intermetallic Co$_{4}$PtPd$_{2}$Ni$_{3}$ (#99) by MACE-MPA-0 (machine-learned potential) => shear modulus (VRH average) 86.20 GPa, Young's modulus (Voigt–Reuss–Hill average) 226.1 GPa, elastic stiffness constant C$_{11}$ 342.1 GPa, elastic stiffness constant C$_{12}$ 88.46 GPa, elastic stiffness constant C$_{13}$ 167.7 GPa, elastic stiffness constant C$_{33}$ 267.9 GPa
Ge$_{7}$S$_{5}$Se$_{2}$ (#12) by DFT-PBEsol => E$_{form}$ -0.27 eV atom⁻¹
intermetallic Mo$_{4}$Rh$_{8}$Co$_{3}$Ir (#8) by vdW-DF-cx => N(E) within ~0.4 eV of E$_{F}$ 0.871 states/eV per atom, spin polarization near the Fermi level 0.10 %, maximum local spin moment 0.723 μ_B
ordered Cu$_{2}$Zn$_{0.5}$Hg$_{0.5}$SnSe$_{2}$Te$_{2}$ (#38) by DFT-PBEsol => N(E) within ~0.4 eV of E$_{F}$ 0.187 states/eV per atom
Sr2RhFeGe2 (P-4m2) by SevenNet-0 (machine-learned potential) => wavenumber of the lowest-lying optical phonon at the Brillouin zone centre (negative if imaginary) 62.27 cm-1
RbCuCoTe$_{2}$ (rubidium copper cobalt telluride) (#119) by MS-PBEl (remark: doubtful: it includes the strain energy of another functional's geometry) => E$_{form}$ -0.38 eV atom⁻¹
intermetallic Ti$_{2}$TaRh (#40) by WC => N(E) within ~0.2 eV of E$_{F}$ 1.103 states/eV per atom
Mn$_{2}$Cu$_{3}$CoO$_{6}$ (manganese copper cobalt oxide) (#12) by PBE+U => mean atomic volume 11.8 Å3/atom